DFT results

Calculations on holes in As2P (C2/m) with HSE06+SOC yield a thermoelectric power at room temperature and a carrier density of 1e+18 cm⁻³ of 508 uV/K, a thermoelectric power at room temperature and a carrier density of 1e+19 cm⁻³ of 312 uV/K, a thermoelectric power at room temperature and a carrier density of 1e+20 cm⁻³ of 135 uV/K and a thermoelectric power at room temperature and a carrier density of 1e+21 cm⁻³ of 42 uV/K.
Calculations on electron carriers in hexagonal WSe2 (P-6m2, hexagonal) with r2SCAN+SOC (remark: The undoped crystal's own electrons and holes change the coefficient by 10 μV/K or more up to 10¹⁸ per cm³ at 900 K, and the second set's often at heavier doping and lower temperature too. Those values hang on the gap, and on giving electrons and holes the same relaxation time. r2SCAN usually makes a gap too narrow. HSE06 gives these bands a gap of 1.46 eV) yield a thermoelectric power at room temperature and a carrier density of 1e+18 cm⁻³ of -549 uV/K, a thermoelectric power at room temperature and a carrier density of 1e+19 cm⁻³ of -354 uV/K, a thermoelectric power at room temperature and a carrier density of 1e+20 cm⁻³ of -177 uV/K and a thermoelectric power at room temperature and a carrier density of 1e+21 cm⁻³ of -63 uV/K.
Calculations on electrons in Nb2NiRuSn2 (I-42d) with r2SCAN+SOC (remark: The undoped crystal's own electrons and holes change the coefficient by 10 μV/K or more up to 10¹⁹ per cm³ at 600 K and up to 10²⁰ at 900 K, and the second set's often at heavier doping and lower temperature too. Those values hang on the gap, and on giving electrons and holes the same relaxation time. HSE06 gives these bands a gap of 0.58 eV) yield a thermoelectric power at room temperature and a carrier density of 1e+18 cm⁻³ of -522 uV/K, a thermoelectric power at room temperature and a carrier density of 1e+19 cm⁻³ of -326 uV/K, a thermoelectric power at room temperature and a carrier density of 1e+20 cm⁻³ of -148 uV/K and a thermoelectric power at room temperature and a carrier density of 1e+21 cm⁻³ of -43 uV/K.
With r2SCAN+SOC, we obtain for holes in CaGaO(BO3) (Ccc2) (remark: The holes are so heavy that they may hop rather than move in bands, which the calculation assumes) a thermoelectric power at room temperature and a carrier density of 1e+18 cm⁻³ of 825 uV/K, a thermoelectric power at room temperature and a carrier density of 1e+19 cm⁻³ of 627 uV/K, a thermoelectric power at room temperature and a carrier density of 1e+20 cm⁻³ of 428 uV/K and a thermoelectric power at room temperature and a carrier density of 1e+21 cm⁻³ of 229 uV/K.